Computed values

- the first transition state in the aqueous cleavage of the Si-Sb bond of SiF3-SbH2 (a cluster model of antimony-doped silicon) by HF, 3 further explicit waters, etchant at 1 mol/L, associative path; at this point: Si-F forms and H transfer: ωB97M-V/SMD//B3LYP-D4 Si–Sb(leaving group) Wiberg bond index 0.97, IAO net charge q(Si) of the central atom 1.61 e, q_IAO(leaving Sb) 0.25 e, WBI of the forming Si–F bond 0.14